IrAgPtNiAl4 (space group #38) | vdW-DF2 | N(E) within ~0.4 eV of EF 0.332 states/eV per atom
Sc5HfN6 (space group #12), substitutional Mo on the Sc site (MoSc) (site 1 of 3), 1 out of 15 | r²SCAN | cell length a 5.490 angstrom | unit-cell parameter b 9.528 angstrom | lattice parameter c 5.493 angstrom | avg. dopant–NN distance (6 neighbors) 2.270 angstrom | atomic volume change ΔΩ/Ω0 -0.872 %
TaCu2Zn3 (space group #123) | PET-MAD-S 1.6 (machine-learned potential) | V/N 13.5 Å3/atom
BaCa3O4 (space group #221) | r²SCAN | V/N 16.1 Å3/atom
Nb6Se3S (space group #38) | rev-vdW-DF2 | enthalpy of formation -0.68 eV atom⁻¹
Hg2SeTe (space group I-42d) | r²SCAN | cell length a 6.395 angstrom | lattice parameter c 12.73 angstrom
YAlO3 (010) (space group #26), 11.3 Å thick film | HSE | specific surface energy 1.32 J m⁻²
Sc3Ga (space group #221) | HSE | ν (Hill average) 0.268